First-principles data

At the r²SCAN level, the Zr-Ir-Cu compound Zr2IrCu [#26] shows an elongation ratio of the Wulff shape of 1.04, a flatness of the Wulff polyhedron of 1.08, a fraction of the Wulff shape covered by the predominant {hkl} family of 21 %, a mean surface energy of the equilibrium morphology of 1.877 J/m², a formation energy of a 5-nanometer particle of -0.334 eV per atom and an equilibrium crystal shape (ECS) sphericity Ψ of 0.96.
At the band alignment in G0W0 (on r2SCAN's bands) level, a (110) slab of chalcopyrite cadmium tin phosphide shows a G0W0 electron affinity of 4.75 eV. As measured, CdSnP2 (chalcopyrite, I-42d) has an electron affinity of 4.41 eV.
According to r²SCAN, a (111) slab of Sc-Hf-Rh compound ScHfRh2 [#225] has an E_surf of 1.80 J/m².
At the HSE06, as a correction to r2SCAN+rVV10 level, a (100) slab of SrLa2O4 (strontium lanthanum oxide) [#227] shows a HSE06 depth of the valence band maximum below the vacuum level of 5.28 eV and a hybrid-functional (HSE06) electron affinity at the most stable facet of 0.10 eV.
According to HSE, Al2S3 [R-3c] has a calculated min. direct gap of 3.70 eV. When Al2S3 (α, P61) is measured, the band gap is 4.1 eV (300 K).
According to r²SCAN, the Y-Au-Ga compound Y3Au4Ga4 [#71] has a formation energy of -0.77 eV per atom.
According to r²SCAN, In2S3 (indium sulfide) [#141] has a crystallographic density Dx of 4.50 g cm⁻³, an energy above the lowest-energy combination of other phases of -36 meV atom⁻¹ and an atomization energy per atom of 3.50 eV per atom. In the lab, In2S3 (I41/amd) shows a density of 4.63 g/cm³ and a cohesive energy of 3.45 eV per atom (heats of formation).
According to r²SCAN, Fe5Ni3 [P4/mmm] has a crystallographic density Dx of 8.26 g cm⁻³, an energy above the lowest-energy combination of other phases of 54 meV atom⁻¹, an atomization energy per atom of 4.69 eV per atom and a total DOS at the Fermi energy of 0.79 per eV per atom.